With rev-vdW-DF2, we obtain for a single Nb adatom on bare β-Mo2N(001) (remark: the same calculation in r2SCAN+rVV10 missed its lab check on metal adatoms; one such structure, met by chance) an Ead from the free atom, after surface incorporation or rearrangement of -6.461 eV.
Calculations on a single Ru adatom on Ta(110) with Mg in a quarter of its top layer with r2SCAN+rVV10 (remark: this method missed its lab check on metal adatoms; the added element's arrangement is assumed; one such structure, met by chance) yield an Ead from the free atom, after surface incorporation or rearrangement of -8.386 eV.
Calculations on a single Al adatom at an A step (with a square microfacet), with Zn in every second site of its edge, of Al(111) with r2SCAN+rVV10 (remark: this method missed its lab check on metal adatoms; the added element's arrangement is assumed; one such structure, met by chance) yield an Ead from the free atom, after surface incorporation or rearrangement of -3.792 eV.